IGZO (InGaZnO4) (P2/m, no. 10), gallium-oxygen pair (Ga_Zn–O_i), Ga and Zn ordered in rows, charge 0, spin 1/2, about C1 symmetry, nucleus: O with 2 Ga at 1.81 to 1.88 Å, part of the defect and with the most spin | r2SCAN on HSE06 geometries (remark: this charge is never the stable one; the sign means little, as η is near 1) | ¹⁷O quadrupole coupling constant: -8.45 MHz
Cl-covered Si(100)-p(2×1) with all dimers doubly occupied (one Cl per dimer Si), Mo atom (in Cl2MoO2; bonded to 2 O and 2 Cl, and to Cl of the surface) of reacted MoO2Cl2 (turned into Cl3MoO2 (with Cl from the slab, on Si)), surface coverage 0.85 nm⁻² | PBEsol ΔSCF on r2SCAN+rVV10 geometries (remark: its lab check passed, but had no case like this; its calibration, in a metal, may not carry over; other products may be lower; less sure, as electrons probably drifted into a level that the hole pulls down; functionals disagree widely; less sure for a transition metal in a compound) | binding energy E_b of the molybdenum 3d5/2 level with respect to the vacuum level of the surface without adsorbates (calibrated to one measured line): 236.50 eV
4H-SiC (P63mc), N on C's site next to interstitial F, 4H polytype, charge +1, spin 1/2, on the quasi-cubic site of C, about Cs symmetry, nucleus: Si with 4 C at 1.87 to 1.88 Å, 3.94 Å from the atom with the most spin, mean of 2 alike | DD-PBE0 on HSE06 geometries (remark: this charge is never the stable one; rough, as it's sensitive to the k-mesh; the isotropic part lacks core polarization) | isotropic ²⁹Si hyperfine parameter A_iso: -4.65 MHz | ²⁹Si dipolar hyperfine coupling T (A∥ = a_iso + 2T): -1.39 MHz
slab model of the orthorhombic Pca21 HfO2 (110) surface (free-standing, 8 cation layers), biaxially strained by -3%, bare surfaces, polar axis [001] | r2SCAN+rVV10 (remark: not checked against measurements; it may have no barrier to the lower form; only metastable) | effective coordination number (ECoN) of cation layer 1, counted from the surface (average of the two surfaces): 5.4 | effective coordination number (ECoN) of cation layer 2, counted from the surface (average of the two surfaces): 6.7 | effective coordination number (ECoN) of cation layer 3, counted from the surface (average of the two surfaces): 6.9 | effective coordination number (ECoN) of cation layer 4, counted from the surface (average of the two surfaces): 6.8
α-quartz SiO2 (P3221), Zr on Si's site next to interstitial F, charge -1, atom: O with 1 Si at 1.58 Å and 1 Zr at 1.99 Å, 2.0 Å from the defect | HSE06 ΔSCF on r2SCAN geometries (remark: such values missed their lab check) | binding-energy shift of the O 1s photoemission peak from its position in the defect-free material: -2.61 eV
cyclic CCCHCHCH adsorbed on the Mo(110) surface | rev-vdW-DF2 (remark: this method missed its lab check) | reaction energy of formation from gaseous CH4 and gaseous H2: 4.07 eV
(N2)_i in amorphous In–Ga–Zn–O (In:Ga:Zn = 5:1:3), void-adjacent site where it sits as molecular N2 in charge state 0, neither N bonded to a metal, E_F at the CBM, relative to N2 gas | DFT-HSE06 (remark: a learned potential made the glass; not checked against measurements; without dispersion; one site in one model) | formation energy in charge state 0: 0.90 eV
Te-substituted GaAs (F-43m, As-site dopant fraction 6.25%, dopant concentration 1.4×10²¹ cm⁻³), without spin-orbit coupling, periodic arrangement of neutral dopant atoms, undoped bulk r2SCAN cell dimensions | TASK on r2SCAN geometries (remark: not checked against measurements) | electron Fermi energy (E_F − E_c) from the unperturbed host band structure at the same carrier concentration: 0.816 eV | density of states at E_F with the host bands unperturbed and E_F shifted to give the same electron concentration: 6.2e+21 per eV per cm³
bare Cu(100) substrate, ordered monolayer of the carboxylic acid C3H6O2 (R-COOH → RCOO* + ½ H2, R = ethyl), 4.51 molecules/nm², 2 per cell | BEEF-vdW on rev-vdW-DF2 geometries (remark: this kind of calculation missed its lab check; such changes were mostly too negative) | work function change upon coating: -0.66 eV
clean Si(001)-(2×1) with one subsurface Sb atom just below the reaction site, reaction SiH3CH3(g) → SiH2CH3* + H* (dissociative adsorption) at the two atoms of one dimer (bare Si and bare Si), 2.36 nm² supercell | transition-state theory on r2SCAN+rVV10 (remark: this method missed its lab check on barriers) | lg(r/s⁻¹) per free surface site, gas → TS, 1 Torr, 400 °C: 3.1 | lg(r/s⁻¹) per free surface site, gas → TS, 1 Torr, 600 °C: 2.8 | lg(r/s⁻¹) per free surface site, gas → TS, 1 Torr, 800 °C: 2.7 | lg(r/s⁻¹) per free surface site, gas → TS, 1 Torr, 1000 °C: 2.6 | log10 of the rate coefficient in s⁻¹ for crossing the barrier out of the adsorbed state at 400 °C: 9.8 | log10 of the rate coefficient in s⁻¹ for crossing the barrier out of the adsorbed state at 600 °C: 10.3
gas-phase dissociative ionization e⁻ + InF3(OMe2) → InF3⁺ + Me2O + 2 e⁻ | ωB97M-V//ωB97X-D3(BJ) (remark: not checked against measurements) | thermodynamic threshold energy at 0 K: 14.13 eV
atomic I adsorbed on Si-terminated IrSi(011) (axes b < a < c) | rev-vdW-DF2 | d_min(I–Si), adsorbate I to surface Si: 2.49 Å
the reaction cyclo[CCHCH(O)CHCHCH]* → cyclo[CCCH(O)CHCHCH]* + H* on Rh(211) | RPBE//rev-vdW-DF2 | barrier height from the adsorbed reactant to the transition state: 0.33 eV
gas-phase reaction Cu(hfac)2 + HF → CuF(hfac) + Hhfac, hfac: hexafluoroacetylacetonato | r2SCAN-D4//PBE0-D3(BJ) (remark: not checked against measurements) | ΔH(298 K) of reaction: 103.6 kJ mol⁻¹
single Ru adatom on a pseudomorphic Cu bilayer on Ru(0001) | r2SCAN+rVV10 (remark: the adatom is metastable, as it's lower once it enters or rearranges the surface; the added element's arrangement is assumed) | exchange-reaction energy with a surface atom: -0.684 eV
gas-phase dissociative electron attachment e⁻ + AlMe2(PH3) → AlMe(PH3) + CH3⁻ | B2GP-PLYP-D3(BJ)//ωB97X-D3(BJ) (remark: not checked against measurements) | thermodynamic threshold energy at 0 K: 2.18 eV
bare monoclinic ZrO2(-111), surface O atom (bonded to H and 2 Zr; 0.1 Å above the adsorbate-free surface's top heavy atom) beside reacted acetylacetone (enol) (split into C5H7O2 (on Zr) and H (on O)), coverage 0.75 per nm² | PBEsol ΔSCF on r2SCAN+rVV10 geometries (remark: its lab check passed, but had no case like this; other products may be lower) | binding energy E_b of the oxygen 1s level with respect to the vacuum level of the surface without adsorbates (calibrated to one measured line): 536.67 eV | O 1s BE shift from the substrate signal: 1.33 eV
loss of H⁻ from GeHF2 on gas-phase electron attachment to leave neutral GeF2 | PBE0-D3(BJ)//ωB97X-D3(BJ) (remark: not checked against measurements) | thermodynamic threshold energy at 0 K: 0.45 eV
the reaction WO2(CH3)Cl* + H* → WO2Cl* + CH4* on W(110) | r2SCAN+rVV10//rev-vdW-DF2 (remark: this method puts whole depositions too far uphill) | reaction energy with each species adsorbed separately: 0.52 eV
a-In–Ga–Zn–O with cation ratio In:Ga:Zn = 2:1:1, O atom (neighbours In at 2.08 Å (which has 6 O), In at 2.16 Å (5 O), In at 2.26 Å (5 O), In at 2.26 Å (6 O)), quenched structure 3, no defects | r2SCAN ΔSCF (remark: not checked against measurements; a learned potential made the glass) | ΔE_B(O 1s) with respect to the pristine-film O average: 0.16 eV
oxidation of the Ge–Si bond in the SiGe cluster model Ge(SiH3)(OH)2-SiH3 by H2O2 in aqueous solution, explicit solvation by 3 extra waters, 1 molar etchant, oxidation in more than one elementary step | r2SCAN-D4/SMD//B3LYP-D4 (remark: this method missed its lab check; ωB97M-V's barriers for Ge and SiGe are far above those from measured etch rates) | ΔG‡(25 °C, largest rise from reactants or any earlier minimum): 68.3 kJ mol⁻¹ | log10 k (Eyring, per bond, k in s⁻¹, 25 °C, 1 M etchant): 0.8
bare Pt(111), one impact of a neutral 6.8 eV Xe atom, incident at 30° from the normal, on a line that passes 1.24 Å from Pt at the top and 1.32 Å from Pt at the top, slab at 0 K, depths below the host's highest atom, negative above it | r2SCAN molecular dynamics (remark: one trajectory, not a mean) | potential energy gain after 366.9 fs: 1.38 eV
gas-phase reaction MoO2Br2 + SiF(OSiH3)3 → MoO(OSi(OSiH3)3)Br2F, second reactant: a molecular model of a fluoride; surface modeled: silica | ωB97X-D3(BJ) | activation entropy ΔS‡ at 298 K and 1 bar for the singlet pathway from isolated reactants: -213.2 J/(mol K) | ZPE contribution to ΔH‡ relative to the separated reactants on the singlet surface: 3.1 kJ mol⁻¹
gas-phase ion-pair formation e⁻ + AlCl3(PMe3) → AlCl2(PMe3)⁺ + Cl⁻ + e⁻ | PBE0-D3(BJ)//ωB97X-D3(BJ) (remark: not checked against measurements) | thermodynamic threshold energy at 0 K: 7.33 eV